DFT results

Crystal & System & Theory & Remark & Forward barrier E$_{a}$,fwd, referenced to the adsorbed reactant [eV] & Reverse reaction barrier with respect to separately adsorbed products [eV] & Transition-state energy relative to the gas-phase reactant [eV] \\
\hline
reaction CH3OH* → CH3* + OH* on Rh(111) precovered with 1.9 acac per nm² & 1.57 nm² cell, acac: acetylacetonate & optB88-vdW//rev-vdW-DF2 & the same calculation in rev-vdW-DF2 missed its lab check on clean surfaces' barriers & 1.84 & 1.86 & 0.80 \\